{"formula": "HfNb2TiN2", "sg": "Pm, #6", "xc": "r2SCAN meta-GGA", "electron-phonon coupling constant λ": 0.328, "electrons' mean free path at 300 K [nm]": 5.634}
{"formula": "BaSr3S4", "sg": "P4/mmm, #123", "xc": "DFT (PBEsol)", "formation energy [eV per atom]": -2.16}